Calculations on a Ga atom (bonded to 4 O; 3.86 Å from the defect) at interstitial H (charge -1; as H on metal; nearest metals Zn at 1.6 Å, Zn at 1.6 Å, Ga at 2.7 Å, Ga at 3.0 Å and Ga at 3.4 Å) in amorphous ternary oxide containing gallium and zinc in a mole ratio of 1 to 1 with HSE06 on r2SCAN geometries (remark: such values missed their lab check; a learned potential made the glass; usually not the lowest form at this charge; includes a lasting rearrangement of the glass) yield a quadrupole coupling C_Q of ⁷¹Ga of 8.4 MHz.

With DD-PBE0 on HSE06 geometries, we obtain for the Ca-Sc pair (Ca$_\text{Ga}$–Sc$_\text{Ga}$) in wurtzite GaN (charge +1, spin 1, about Cs symmetry, nucleus: Ga with 4 N at 1.91 to 1.99 Å, 1.99 Å from the atom with the most spin, mean of 2 alike) (remark: the isotropic part lacks core polarization) an isotropic ⁶⁹Ga hyperfine coupling a of -40.3 MHz and an axial ⁶⁹Ga hyperfine coupling b (A∥ = a + 2b) of 0.91 MHz.

With DD-r2SCAN, we obtain for Ga substituting for Ti in rutile TiO$_{2}$ (total magnetic moment 1 μB for q = 0 and 0 μB for q = -1) (remark: depends on the cell's size; from an extrapolated curve; such barriers missed their lab check, and real ones can be far lower) a Marcus capture barrier (electron capture at charge 0) of 0.63 eV.

With CCSD(T)//ωB97X-D3(BJ), we obtain for the reaction of Ga(CH$_{3}$O)$_{2}$F with CH$_{3}$OH to form Ga(CH$_{3}$O)$_{3}$ and HF in the gas phase a reaction enthalpy at 298 K of 22.2 kJ/mol.

With DD-RSH-CAM, we obtain for Ta substituting for Mg in tetragonal ordered Mg$_{0.5}$Zn$_{0.5}$Se (space group #115) (ordered phase of the alloy) an emission width at 300 K (electron capture at charge +2) of 0.34 eV.

With RPBE//r2SCAN+rVV10, we obtain for the reaction O-W(NtBu)2(NMe2)* + H2O2 → O-W(NtBu)2(OOH)* + HNMe2 (co-reactant's ligand exchange; following O-H* + W(NtBu)2(NMe2)2 → O-W(NtBu)2(NMe2)* + HNMe2; the grafted W is bonded to one O of the surface) on α-cristobalite SiO$_{2}$(101) surface with 4.9 single silanol groups/nm² (computational cell spanning 1.63 nm^2) (remark: not checked against measurements) an adsorption energy before reaction (negative if bound) of -0.20 eV, a reaction energy (from the separated reactants to the separated products) of -0.16 eV, a reaction energy (from the separated reactants to the separated products, at the best site found) of -0.29 eV, a reaction energy (from the separated reactants to the adsorbed products, before desorption) of -0.16 eV and a desorption energy of the gaseous product of 0.01 eV.

Calculations on Re_4 cluster on monolayer MoSe$_{2}$ with r2SCAN+rVV10 (remark: this method missed its lab check; reactions weren't searched for, so a lower one may exist) yield an energy of a form that breaks surface bonds, relative to the lowest intact form of -3.21 eV.

Calculations on rock-salt ZnO with 4.17% Ce substitution and 4.17% compensating cation vacancies (both per cation site) (stress-free, Zn$_{44}$Ce$_{2}$O$_{48}$ SQS supercell, one configuration) with r2SCAN+rVV10 yield a volume per cation site of 19.63 Å³.

With optB86b-vdW, we obtain for MgCl$_{2}$ on PtSe$_{2}$ in antiparallel AbC CbA stacking (sites labeled bottom to top, uppercase for anions and lowercase for cations, strained to the same lattice parameter) (remark: not checked against measurements) an electrostatic potential step (vacuum above minus below) of 115.6 mV.

With HSE06, we obtain for Sc on Si's site next to a vacancy of C in 4H-SiC (space group P63mc) (in its lowest form at each charge) (remark: the spin is unsure; not checked against measurements) a lowest principal value of the elastic dipole (positive if it expands the crystal) (charge -1, Fermi level at the valence band top) of -6.7 eV, a middle principal value of the elastic dipole (positive if it expands the crystal) (charge -1, Fermi level at the valence band top) of 5.9 eV and a highest principal value of the elastic dipole (positive if it expands the crystal) (charge -1, Fermi level at the valence band top) of 21.1 eV.

Calculations on Fe-doped wurtzite GaN with Fe on 4.17% of cation sites (stress-free, Ga$_{46}$Fe$_{2}$N$_{48}$ SQS supercell, one configuration) with PBEsol (remark: not checked against measurements) yield an electromechanical coupling kt² of 1.4 %.

With rev-vdW-DF2 with HSE06 band edges, we obtain for Cr substituting for Ga in cubic ordered Ga$_{0.75}$Al$_{0.25}$P (space group #215) (ordered alloy, elemental reference states for all atomic chemical potentials) (remark: not checked against measurements) a formation energy with Fermi level in mid gap of 1.87 eV and a most stable charge with Fermi level in mid gap of 0.00 e.